Calculated properties

Formula & Case & Method & Remark & Result \\
\hline
thermal ALD of Mo on Mo(110) using Mo(CO)6 and HCHO & doses: 10 Pa for 2 s then 100 Pa for 10 s, with 5 s purges & a mean-field microkinetic model on optB88-vdW//rev-vdW-DF2 (worse than guessing on published processes) & this model missed its lab check; the model has no sink for the precursor's carbon, so any that stays limits growth; saturation is unsure, as dense layers rebuild the surface; unlimited, CVD-like growth from an endless supply of gas, with solid C favoured & net per-cycle Mo growth at 400 °C 3200 atoms/nm² \\
thermal ALD of Mo3Si on Si-terminated Mo3Si(110) using Mo(CO)6 and then Si2H6 & doses: 10 Pa for 2 s then 100 Pa for 10 s, with 5 s purges & a mean-field microkinetic model on rev-vdW-DF2 (worse than guessing on published processes) & this model missed its lab check; growth from the precursor alone may be false; the model has no sink for the precursor's carbon, so any that stays limits growth; no growth of Mo3Si; that may be false, as this functional puts deposition too far uphill & net per-cycle Mo growth at 400 °C 0.015 atoms/nm²; net per-cycle Si growth at 400 °C 0.031 atoms/nm² \\